Computed values

a Ga dangling bond (backed by three N) near the interface of SiO2 on the polar faces of GaN, 0.6 Å into the GaN from interface 1, the Ga face, (0001), of GaN against SiO2; HSE06 (remark: one site in one model; this method failed its lab check on Si and SiC); vertical charge transition level above the GaN VBM (charge 0 → +1) 1.73 eV; energy gained by relaxing the defect in charge state +1 from the geometry of charge state 0 1.19 eV; ΔQ = (Σ m_i ΔR_i²)^½ between charge states +1 and 0 4.0 amu^½ Å